DFT results

| Compound | Case | Method | Remark | Bader atomic charge q(W) in the electronic ground state [e] | Final-state partial charge on W from Bader analysis, including the charge of the core hole [e] | Full span of initial-state W 4f7/2 XPS shifts within the set of like atoms (highest − lowest) [eV] |
|---|---|---|---|---|---|---|
| adsorbate-free W(110) | surface W atom (bonded to H and 10 W; level with the adsorbate-free surface's top heavy atom; one of 4 alike) beside reacted H2S (split into S (on W) and 2 × H (on W)), coverage = 0.88/nm2 | r2SCAN on r2SCAN+rVV10 geometries | other products may be lower | 0.13 | -0.45 | 0.05 |